TlIn5S6 [P21/m] by r2SCAN+rVV10 → cell volume per atom 25.1 Å^3/atom